Computed values

monoclinic ordered Sr0.5Ca0.5AuZn in P2_1/c, no. 14 (2/2 superlattice) was studied in SevenNet-l3i5 (machine-learned potential), where its E_f equals -0.60 eV atom⁻¹.